First-principles data

DFT (PBE) predicts that an Ag₅Li₂(001) slab (No. 12) (film thickness 8.6 Å) has an electron work function of 3.04 eV. DFT-LDA predicts that an AgAsIP(110) slab (No. 25) (film thickness 8.2 Å) (remark: doubtful) has an electron work function of 5.41 eV. DFT-LDA gives a sheet of Janus PtSSe (P3m1) (3 layers) (remark: doubtful) an electron work function of 5.57 eV. DFT (PBE) gives a (010) thin film of Ni₂V (thickness t ≈ 7 Å) an electron work function of 4.49 eV. DFT (PBEsol) predicts that a LuN₃Sc₂(101̄0) slab (No. 164) (film thickness 8.4 Å) has an electron work function of 3.67 eV. DFT-LDA predicts that a GaLiMg₂(110) slab (No. 225) (film thickness 9.2 Å) has an electron work function of 3.99 eV. DFT (PBE) gives a NiPtSi(100) slab (No. 119) (film thickness 9.7 Å) an electron work function of 5.02 eV. DFT (PBE) gives a GeNiPtSi(010) slab (No. 26) (film thickness 11.8 Å) an electron work function of 4.48 eV. DFT (PBEsol) predicts that the (11-20) surface of TaCu (R-3m) (6.9 Å film) has an electron work function of 3.78 eV. DFT-LDA predicts that the (100) surface of PdNiB (Pmn21) (6.1 Å film) has an electron work function of 5.23 eV. DFT (r2SCAN) predicts that a FeB-type PtY(100) slab (film thickness 10.4 Å) has an electron work function of 2.46 eV. rev-vdW-DF2 gives an ultrathin sheet of HfSe₂Te₂Zr (No. 6) (1-layer) an electron work function of 4.93 eV. DFT (PBEsol) predicts that the (11-20) surface of delafossite CuRhO2 (R-3m) (4.6 Å film) has an electron work function of 4.68 eV. DFT (PBEsol) predicts that a Cu₂Ni(110) slab (No. 225) (film thickness 11.3 Å) has an electron work function of 4.89 eV. DFT (PBEsol) gives a neutral vacancy on the S sublattice (V_S) in a sheet of HfS₂ (36 atoms/cell) an electron work function of 5.07 eV. DFT (PBE) predicts that an orthorhombic GeNi(100) slab (film thickness 5.3 Å) has an electron work function of 4.45 eV.